Computed values

DFT (PBEsol) predicts that hexagonal Nb<sub>4</sub>Fe<sub>2</sub>Ge (space group No. 191) has a shear modulus of 101 GPa and a modulus of elasticity of 260 GPa.

r2SCAN+U predicts that tetragonal Li<sub>2</sub>V<sub>3</sub>O<sub>5</sub> (space group No. 76) has a shear modulus of 98 GPa and a modulus of elasticity of 243 GPa.

r2SCAN meta-GGA gives triclinic Be<sub>6</sub>In<sub>5</sub>Al<sub>7</sub>Si<sub>6</sub>N<sub>24</sub> (space group No. 1) a shear modulus of 124 GPa and a modulus of elasticity of 309 GPa.

r2SCAN+rVV10 predicts that orthorhombic BaSrAuN (space group No. 63) has a shear modulus of 22 GPa and a modulus of elasticity of 56 GPa.

r2SCAN+rVV10 gives rhombohedral BiInTe<sub>2</sub> (space group No. 166) a shear modulus of 24 GPa and a modulus of elasticity of 60 GPa.

r2SCAN meta-GGA predicts that orthorhombic InS (space group No. 58) has a shear modulus of 19 GPa and a modulus of elasticity of 47 GPa.

r2SCAN meta-GGA gives tetragonal Mg<sub>2</sub>VRh<sub>5</sub>B<sub>2</sub> (space group No. 127) a shear modulus of 98 GPa and a modulus of elasticity of 254 GPa.

r2SCAN+rVV10 gives cubic NaZnIn<sub>3</sub>Bi<sub>4</sub> (space group No. 215) a shear modulus of 19 GPa and a modulus of elasticity of 49 GPa.

r2SCAN meta-GGA predicts that monoclinic ordered In<sub>0.5</sub>Al<sub>0.5</sub>BO<sub>3</sub> (space group No. 5) has a shear modulus of 79 GPa and a modulus of elasticity of 207 GPa.

r2SCAN+D4 predicts that rhombohedral Sb<sub>2</sub>Po<sub>2</sub>Se (space group No. 166) has a shear modulus of 18 GPa and a modulus of elasticity of 46 GPa.

r2SCAN meta-GGA gives VCr2AlC2 (space group P63/mmc) a shear modulus of 121 GPa and a modulus of elasticity of 292 GPa.

r2SCAN+rVV10 gives monoclinic Zn<sub>2</sub>SnSb<sub>2</sub> (space group No. 12) a shear modulus of 26 GPa and a modulus of elasticity of 66 GPa.

r2SCAN+rVV10 predicts that Ag2TaXeF11 (space group P1) has a shear modulus of 10 GPa and a modulus of elasticity of 25 GPa.

r2SCAN meta-GGA predicts that orthorhombic BiNbO<sub>4</sub> (space group No. 20) has a shear modulus of 21 GPa and a modulus of elasticity of 49 GPa.

r2SCAN meta-GGA predicts that rhombohedral CoNi<sub>4</sub>Be<sub>5</sub> (space group No. 166) has a shear modulus of 138 GPa and a modulus of elasticity of 337 GPa.

r2SCAN meta-GGA gives trigonal ordered Na<sub>0.5</sub>Li<sub>0.5</sub>NbO<sub>2</sub> (space group No. 164) a shear modulus of 110.3 GPa and a modulus of elasticity of 270 GPa.